First-principles data

crystal & case & method & remark & log10 of the reaction probability per collision (250 °C) \\
\hline
bare TiN(100) & reaction RuO4 → RuO3* + O* at a full inhibitor layer of pyridine (bound by pyridine → C5H4N* + ½ H2; 4.5 per nm²), 1.78 nm² cell, gas at 10 Pa & transition-state theory on rev-vdW-DF2//r²SCAN+rVV10 & not checked against measurements; from a constrained structure, not a true saddle; its electronic state is in doubt; with estimated vibrations & 0.0 \\